Simulation summary

Ca on Ga's site next to Fe on Ga's site in beta-Ga2O3 in C2/m (charge -1, spin 5/2, on the Ga site with 6 O at a mean 2.00 Å and the Ga site with 6 O at a mean 2.00 Å, about C1 symmetry, nucleus: Fe with 6 O at 1.88 to 2.13 Å, part of the defect and with the most spin) was studied in r2SCAN on HSE06 geometries (remark: transition-metal guests' couplings missed their lab check; the orbital term is left out, and may be large), where its isotropic ⁵⁷Fe hyperfine coupling a equals -16.6 MHz and its axial ⁵⁷Fe hyperfine coupling b (A∥ = a + 2b) equals 0.09 MHz.